Calculated properties

- MoIr$_2$CuAl$_4$ in P4mm: DFT (PBEsol) bulk modulus 193 GPa
- HfTaAsP in P6$_3$mc: PET-OMat-S (machine-learned potential) bulk modulus 152 GPa
- BaMgAg in P$\bar{6}$m2: DFT (PBEsol) bulk modulus 27 GPa
- TiRuAl in Cmcm: MACE-MPA-0 (machine-learned potential) bulk modulus 148 GPa
- BaPb$_3$Se$_4$ in Cmmm: DFT (PBEsol) bulk modulus 50 GPa
- Au$_3$AgZn$_2$ in P4/mmm: MACE-MPA-0 (machine-learned potential) bulk modulus 106 GPa
- K$_2$SrMgP$_2$ in P$\bar{4}$m2: DFT (PBEsol) bulk modulus 27 GPa
- IrPt$_2$Al$_2$ in P$\bar{3}$m1: PET-OMAD-S (machine-learned potential) bulk modulus 193 GPa
- Ti2TaMoSi4 in Pmm2: PET-OMat-S (machine-learned potential) bulk modulus 154 GPa
- Mo<sub>2</sub>Te<sub>8</sub>TiW in Pmm2, orthorhombic: rVV10 bulk modulus 39 GPa
- ZrVIr in Imma: PET-OMat-S (machine-learned potential) bulk modulus 187 GPa
- ZrVWSi$_6$ in Fmm2: DFT (PBEsol) bulk modulus 177 GPa
- SrNiP in P$\bar{6}$m2: HSE06 hybrid DFT bulk modulus 84 GPa
- CsIrS2 in R3m: DFT (PBEsol) bulk modulus 78 GPa
- TiSiO4 in Cmmm: N12 bulk modulus 266 GPa
- Cs2AlGaF8 in I4/mmm: DFT (PBEsol) bulk modulus 55 GPa